First-principles data

formula & functional & remark & result \\
\hline
spinel magnesium scandium sulfide (110) with a face-centered cubic silver (111) overlayer & r2SCAN+rVV10 & this method failed a lab check: work of separation & work of separation (WoS) 0.738 J/m² \\
body-centered tetragonal indium (101) with a tetragonal tin (101) overlayer & r2SCAN+rVV10 & - & work of separation (WoS) 1.06 J/m²; shortest interatomic distance across the interface 2.94 Å; contact potential 0.432 eV \\
Cmcm ZrSi2(001) on Fd-3m LaRu2(110) & r2SCAN+rVV10 & - & work of separation (WoS) 4.05 J/m²; shortest interatomic distance across the interface 2.33 Å; contact potential 0.854 eV \\
orthorhombic tin monosulfide (100) with a rock-salt magnesium oxide (100) overlayer & r2SCAN+rVV10 & - & work of separation (WoS) 0.441 J/m²; shortest interatomic distance across the interface 3.04 Å; dipole-induced potential shift at the interface -0.255 eV \\
orthorhombic dicalcium germanide (100) with a bcc cesium (110) overlayer & r2SCAN+rVV10 & this method failed a lab check: work of separation & work of separation (WoS) 0.350 J/m² \\
fcc palladium (110) with a β′-NbRu (101) overlayer & r2SCAN+rVV10 & - & work of separation (WoS) 4.74 J/m²; shortest interatomic distance across the interface 2.44 Å; contact potential -0.513 eV \\
hexagonal gallium(II) sulfide (0001) with a hexagonal lanthanum fluoride selenide (0001) overlayer & r2SCAN+rVV10 & - & work of separation (WoS) 0.161 J/m²; shortest interatomic distance across the interface 2.81 Å; dipole-induced potential shift at the interface 0.0743 eV \\
trigonal CaMg$_2$Bi$_2$ (10-11) with a trigonal gallium phosphate (0001) overlayer, lattice match 2 & r2SCAN+rVV10 & - & work of separation (WoS) 2.11 J/m²; shortest interatomic distance across the interface 1.92 Å; dipole-induced potential shift at the interface 2.12 eV \\
fcc copper (100) with an orthorhombic zirconium digermanide (001) overlayer, lattice match 2 & r2SCAN+rVV10 & - & work of separation (WoS) 2.63 J/m²; shortest interatomic distance across the interface 2.34 Å; contact potential -0.325 eV \\
hexagonal manganese telluride (10-12) with a cubic CoGa (110) overlayer, lattice match 2 & r2SCAN+rVV10 & this method failed a lab check: work of separation & work of separation (WoS) 1.73 J/m² \\
cubic Laves phase HfMo$_2$ (100) with an orthorhombic platinum silicide (100) overlayer & r2SCAN+rVV10 & - & work of separation (WoS) 4.61 J/m²; shortest interatomic distance across the interface 2.49 Å; contact potential 1.26 eV \\
α-Al (100) with a bcc molybdenum (100) overlayer & r2SCAN+rVV10 & - & work of separation (WoS) 4.59 J/m²; shortest interatomic distance across the interface 2.63 Å; contact potential -0.311 eV \\
cubic strontium telluride (100) with a monoclinic AlGa$_3$N$_4$ (010) [wurtzite (11-20)] overlayer & r2SCAN+rVV10 & - & work of separation (WoS) 0.617 J/m²; shortest interatomic distance across the interface 2.62 Å; dipole-induced potential shift at the interface 0.575 eV \\
L12 NbRh$_3$ (111) with a L12 NbIr$_3$ (111) overlayer & r2SCAN+rVV10 & - & work of separation (WoS) 6.15 J/m²; shortest interatomic distance across the interface 2.70 Å; contact potential 0.311 eV \\
hexagonal zinc oxide (10-10) with a MoSi2-type OsAl$_2$ (001) overlayer & r2SCAN+rVV10 & - & work of separation (WoS) 2.32 J/m²; shortest interatomic distance across the interface 1.83 Å; dipole-induced potential shift at the interface -1.12 eV \\
tetragonal Ba$_4$As$_2$O (001) with a cubic lanthanum aluminate (100) overlayer & r2SCAN+rVV10 & - & work of separation (WoS) 1.24 J/m²; shortest interatomic distance across the interface 2.62 Å; dipole-induced potential shift at the interface -2.23 eV \\